[GGA-PBEsol] Li5PS4Cl2 (Amm2), -3% uniaxial strain along [010]: volume = 17.8 Å³/atom